Calculated properties

## Ag1 In2 Mn1 Se4 (Fmm2, #42)
r²SCAN+rVV10 results
d$_{NN}$(Mn–Se): 2.52 angstrom
d$_{NN}$(In–Se): 2.65 angstrom
d$_{NN}$(Ag–Se): 2.66 angstrom

## As1 Co4 Mn3 (I4/mmm, #139)
r2SCAN meta-GGA results
d$_{NN}$(Co–As): 2.46 angstrom
d$_{NN}$(Mn–Co): 2.46 angstrom

## Ca1 Pd4 Si4 (P4$_2$/nmc, #137)
r2SCAN meta-GGA results
shortest Si–Si distance: 2.34 angstrom
d$_{NN}$(Pd–Si): 2.45 angstrom
d$_{NN}$(Ca–Si): 3.27 angstrom

## Eu1 Np1 O8 P2 (P-1, #2)
r²SCAN+U results
d$_{NN}$(P–O): 1.53 angstrom
d$_{NN}$(Np–O): 2.40 angstrom
d$_{NN}$(Eu–O): 2.44 angstrom

## Eu3 In1 O1 (Pm-3m, #221)
r²SCAN+rVV10 results
d$_{NN}$(Eu–O): 2.50 angstrom
d$_{NN}$(Eu–In): 3.53 angstrom

## RbMgPO4·6H2O (Pmn21)
r²SCAN+rVV10 results
d$_{NN}$(H–O): 0.98 angstrom
d$_{NN}$(P–O): 1.53 angstrom
d$_{NN}$(Mg–O): 2.05 angstrom
d$_{NN}$(Rb–O): 2.90 angstrom

## Au1 Mg1 Na1 Te2 (P2/c, #13)
r²SCAN+rVV10 results
d$_{NN}$(Au–Te): 2.59 angstrom
d$_{NN}$(Mg–Te): 2.86 angstrom
d$_{NN}$(Na–Te): 3.16 angstrom

## F8 Ra1 Sr3 (Pm-3m, #221)
r2SCAN meta-GGA results
d$_{NN}$(Sr–F): 2.54 angstrom
d$_{NN}$(Ra–F): 2.68 angstrom

## Al3 Si2 Zr3 (P-62m, #189)
r2SCAN meta-GGA results
d$_{NN}$(Al–Si): 2.53 angstrom
d$_{NN}$(Zr–Si): 2.79 angstrom

## KPtPaTe3 (Cmcm)
r²SCAN+rVV10 results
d$_{NN}$(Pt–Te): 2.68 angstrom
d$_{NN}$(Pa–Te): 2.99 angstrom
d$_{NN}$(K–Te): 3.47 angstrom

## BaGa2TeO6 (C2/c)
r2SCAN meta-GGA results
d$_{NN}$(Ga–O): 1.81 angstrom
d$_{NN}$(Te–O): 1.90 angstrom
d$_{NN}$(Ba–O): 2.63 angstrom

## K2 Mn1 S3 (Cmcm, #63)
r²SCAN+rVV10 results
d$_{NN}$(Mn–S): 2.21 angstrom
d$_{NN}$(K–S): 3.17 angstrom

## NdNpO4 (R-3m)
r2SCAN meta-GGA results
d$_{NN}$(Np–O): 2.12 angstrom
d$_{NN}$(Nd–O): 2.44 angstrom

## Ag1 Pd1 Pt1 Zn1 (P4mm, #99)
r2SCAN meta-GGA results
d$_{NN}$(Pd–Zn): 2.60 angstrom
d$_{NN}$(Pt–Zn): 2.61 angstrom
d$_{NN}$(Pd–Ag): 2.84 angstrom

## RbNa2PbF8 (P2/m)
r2SCAN meta-GGA results
shortest F–F distance: 1.95 angstrom
d$_{NN}$(Pb–F): 2.07 angstrom
d$_{NN}$(Na–F): 2.24 angstrom
d$_{NN}$(Rb–F): 2.79 angstrom

## Sc1 Sr1 Zn17 (R3m, #160)
r2SCAN meta-GGA results
shortest Zn–Zn distance: 2.54 angstrom
d$_{NN}$(Sc–Zn): 2.97 angstrom
d$_{NN}$(Sr–Zn): 3.17 angstrom

## SrPd2Al10 (Cmcm)
r2SCAN meta-GGA results
d$_{NN}$(Pd–Al): 2.61 angstrom
shortest Al–Al distance: 2.62 angstrom
d$_{NN}$(Sr–Al): 3.26 angstrom

## RbRa2IO6 (R-3)
r2SCAN meta-GGA results
d$_{NN}$(I–O): 1.89 angstrom
d$_{NN}$(Rb–O): 2.66 angstrom
d$_{NN}$(Ra–O): 2.83 angstrom

## Ce1 Co1 K1 S3 (Cmcm, #63)
r2SCAN meta-GGA results
d$_{NN}$(Co–S): 2.27 angstrom
d$_{NN}$(Ce–S): 2.79 angstrom
d$_{NN}$(K–S): 3.23 angstrom

## Au1 Nb2 Ru1 (P4/mmm, #123)
r2SCAN meta-GGA results
shortest Nb–Nb distance: 2.85 angstrom
d$_{NN}$(Ru–Au): 2.85 angstrom

## V2Si (Pnma)
r2SCAN meta-GGA results
d$_{NN}$(V–Si): 2.40 angstrom

## B2 Cd1 H4 O6 (C2/c, #15)
r2SCAN meta-GGA results
d$_{NN}$(H–O): 0.97 angstrom
d$_{NN}$(B–O): 1.46 angstrom
d$_{NN}$(Cd–O): 2.30 angstrom

## Hf2TiNi4Si4 (Immm)
r2SCAN meta-GGA results
d$_{NN}$(Ni–Si): 2.29 angstrom
d$_{NN}$(Ti–Si): 2.62 angstrom
d$_{NN}$(Hf–Ni): 2.75 angstrom

## Mn7 O48 P12 Ti1 (P1, #1)
r²SCAN+U results
d$_{NN}$(P–O): 1.52 angstrom
d$_{NN}$(Mn–O): 1.84 angstrom
d$_{NN}$(Ti–O): 1.88 angstrom

## Ir2 Ti1 V1 (Amm2, #38)
r2SCAN meta-GGA results
d$_{NN}$(Ti–V): 2.54 angstrom
d$_{NN}$(Ti–Ir): 2.65 angstrom

## C7H8CuN4S2 (P-1)
r²SCAN+rVV10 results
d$_{NN}$(N–H): 1.01 angstrom
d$_{NN}$(C–H): 1.08 angstrom
d$_{NN}$(C–N): 1.30 angstrom
d$_{NN}$(H–S): 1.35 angstrom
d$_{NN}$(C–S): 1.75 angstrom
d$_{NN}$(Cu–N): 1.98 angstrom

## Ag2 Ge2 Sr1 (I4/mmm, #139)
r2SCAN meta-GGA results
shortest Ge–Ge distance: 2.45 angstrom
d$_{NN}$(Ag–Ge): 2.67 angstrom
d$_{NN}$(Sr–Ge): 3.39 angstrom

## In1 La2 Pt4 Sn3 (P-4m2, #115)
r2SCAN meta-GGA results
d$_{NN}$(Pt–Sn): 2.60 angstrom
d$_{NN}$(Pt–In): 2.70 angstrom
d$_{NN}$(La–Sn): 3.49 angstrom

## Li3MnV(PO4)2F2 (P-1)
r²SCAN+U results
d$_{NN}$(P–O): 1.52 angstrom
d$_{NN}$(Li–F): 1.87 angstrom
d$_{NN}$(V–O): 1.96 angstrom
d$_{NN}$(Mn–O): 2.09 angstrom

## Cu1 La1 P2 Pd1 (I-4m2, #119)
r2SCAN meta-GGA results
shortest P–P distance: 2.32 angstrom
d$_{NN}$(Cu–P): 2.46 angstrom
d$_{NN}$(Pd–P): 2.46 angstrom
d$_{NN}$(La–P): 3.16 angstrom

## Ce1 La1 Na2 Sn2 (P-6m2, #187)
r2SCAN meta-GGA results
d$_{NN}$(Ce–Sn): 3.23 angstrom
d$_{NN}$(La–Sn): 3.23 angstrom
shortest Na–Na distance: 3.30 angstrom

## B12 Ba1 Gd1 (P4/mmm, #123)
r2SCAN meta-GGA results
shortest B–B distance: 1.64 angstrom
d$_{NN}$(Gd–B): 3.04 angstrom
d$_{NN}$(Ba–B): 3.08 angstrom